DFT results

2H-ScCuO$_2$, vanadium on the scandium site, site fraction 1/8 by r²SCAN+rVV10 (remark: doubtful: the run may have ended in a false, metastable or unconverged electronic or spin state) -> largest atomic spin magnetic moment 1.688 μB
MgAuP (P3m1) by MACE-MPA-0 (machine-learned potential) -> formation energy -0.36 eV/atom
FeNiTe (P$\bar{3}$m1) by r²SCAN+rVV10 -> C13 17.28 GPa, C33 50.36 GPa, C44 16.63 GPa, m$_L$ (most magnetic element) 0.053 μB, ν (Hill average) 0.286
AgCdHgAlTe$_4$ (I$\bar{4}$) by r²SCAN -> calculated band gap 0.92 eV
Pb$_5$S$_3$SeTe (Imm2), (100) surface, t$_{film}$ = 8.5 Å by HSE06 -> ionisation energy 4.45 eV
PtNi$_2$, thin (001)-oriented layer, about 11 Å thick, with cobalt in place of the outermost nickel by PBEsol -> work function φ 5.31 eV
CdZnTe$_2$ (R3m), indium on the zinc site (In$_{Zn}$), site fraction 1/7 by optB88-vdW+U (remark: doubtful) -> total spin moment per cell 0.003 μB, largest atomic spin magnetic moment 0.000 μB
CuGe2As3 (Imm2), (010) surface, 17.7 Å film by r²SCAN+SOC -> calculated band gap 0.00 eV
Hf$_2$Fe$_{12}$P$_7$ (P$\bar{6}$), zirconium on the hafnium site (Zr$_{Hf}$) (18-fold site), site fraction 1/4 by PBEsol -> unit-cell edge length a 8.735 Å, lattice constant c 3.540 Å, avg. dopant–NN distance (18 neighbors) 2.893 Å, ΔV/V (per-atom volumes) 0.157 %
CuIrS$_2$ (R$\bar{3}$m), (11$\bar{2}$0) surface, t$_{film}$ = 3.6 Å by HSE06 (remark: doubtful: it includes the strain energy of another functional's geometry) -> surface energy 1.00 J/m²
AgCuSb (I4/mmm), (100) surface, t$_{film}$ = 4.2 Å by r²SCAN -> density of electronic states g(E) within roughly 0.2 eV on either side of the Fermi level 0.365 states/eV per atom
Zr$_3$TaN$_4$ (R$\bar{3}$m), neutral antisite zirconium on the tantalum sublattice (Zr$_{Ta}$), 32-atom supercell by r²SCAN -> mean outward relaxation of the nearest neighbours around the defect 0.049 Å, maximum host-atom displacement 0.050 Å
SrIn$_2$O$_4$ (Fd$\bar{3}$m) by PBEsol -> B$_0$ 125 GPa
FeOBr (P2/c) by rVV10 -> unit-cell edge length a 3.518 Å, b-axis lattice constant 8.304 Å, lattice constant c 5.050 Å
Ca$_2$Pd$_2$Ga (C2/c), (100) surface, t$_{film}$ = 4.8 Å by PBEsol -> surface energy 0.97 J/m²
PtSTe (C2/m), neutral Pt-on-Te antisite, 36-atom cell by r²SCAN+rVV10 -> density of electronic states g(E) within roughly 0.4 eV on either side of the Fermi level 0.238 states/eV per atom
CeZn$_2$Al$_2$ (I4/mmm), cadmium on the zinc site (Cd$_{Zn}$), site fraction 1/10 by PET-OMat-S (machine-learned potential) -> ΔE$_{sub}$ 0.61 eV
Ag$_2$CdP$_2$S$_6$ (C2/c), freestanding sheet, 1L nanosheet by rVV10 -> electron affinity 4.41 eV
Y$_3$Ag$_2$Si$_4$ (C2/m), (010) surface, t$_{film}$ = 6.3 Å by PBEsol -> density of electronic states g(E) within roughly 0.2 eV on either side of the Fermi level 0.618 states/eV per atom
Cr$_4$CoGaS$_8$ (F$\bar{4}$3m), bismuth on the sulfur site (Bi$_{S}$) (next to 1 Co and 3 Cr), site fraction 1/32 by r²SCAN -> total spin moment per cell 57 μB, largest atomic spin magnetic moment 3.091 μB
BiPO$_4$ (Cmcm), selenium on the oxygen site (Se$_{O}$) (site 2 of 2), 12.5% Se-doped by r²SCANh+SOC -> calculated largest E$_g$ near the Fermi energy 3.405 eV, calculated HOMO-LUMO energy gap ΔE$_{HL}$ 3.405 eV; vs expt.: undoped BiPO4 (phase not stated): band gap = 4.2 eV (approximate value)
Sc$_2$Ag$_3$ (I4/mmm) by PBEsol -> density of electronic states g(E) within roughly 0.2 eV on either side of the Fermi level 0.675 states/eV per atom, Hill-averaged shear modulus G$_H$ 34.64 GPa, Hill-averaged Young's modulus 92.99 GPa, C11 118.1 GPa, C12 97.61 GPa, C13 79.34 GPa
BiSb$_7$S$_{12}$ (Pm) by MS1 (remark: doubtful: it includes the strain energy of another functional's geometry) -> ΔE$_{mix}$ vs. Pnma Sb$_2$S$_3$ and Pnma Bi$_2$S$_3$ 2.208 meV per atom
YHBrI (R3m), freestanding sheet, 2-layer stack by HSE06+D3 -> cleavage energy E$_{cl}$ 0.17 J/m²
Ni$_3$In (I4/mmm), (100) surface, t$_{film}$ = 7.5 Å by BEEF-vdW (remark: doubtful: it includes the strain energy of another functional's geometry) -> surface energy 1.54 J/m²
MnCo2Ge (Fm-3m), Au substituting for Ge, 1 in 8 by r²SCAN -> ΔE$_{sub}$ 2.10 eV
Sc$_2$Ag$_3$Ga$_2$ (Cmmm), (100) surface, t$_{film}$ = 10.3 Å by r²SCAN -> calculated band gap 0.00 eV
ZnTe (P6$_4$22), titanium on the zinc site (Ti$_{Zn}$), site fraction 1/12 by PBEsol -> ΔE$_{sub}$ 0.57 eV
HfTiN (P3m1), neutral native titanium interstitial (Ti$_{i}$), 27-atom supercell by r²SCAN+SOC -> density of electronic states g(E) within roughly 0.4 eV on either side of the Fermi level 0.473 states/eV per atom
Mn$_{13}$Si$_3$ (Pm$\bar{3}$m), iron on the manganese site (Fe$_{Mn}$) (site 2 of 4), site fraction 1/26 by r²SCAN (remark: doubtful) -> unit-cell edge length a 5.696 Å, avg. dopant–NN distance (8 neighbors) 2.473 Å, ΔV/V (per-atom volumes) -0.906 %
Cr (Im$\bar{3}$m), manganese substitutional (Mn$_{Cr}$), site fraction 1/32 by PBEsol (remark: doubtful) -> density of electronic states g(E) within roughly 0.4 eV on either side of the Fermi level 0.715 states/eV per atom, total spin moment per cell 0.098 μB, largest atomic spin magnetic moment 0.705 μB
Ta$_2$RuPt (I4/mmm), (100) surface, t$_{film}$ = 4.0 Å by r²SCAN+D3(BJ)-ATM+SOC -> density of electronic states g(E) within roughly 0.2 eV on either side of the Fermi level 0.935 states/eV per atom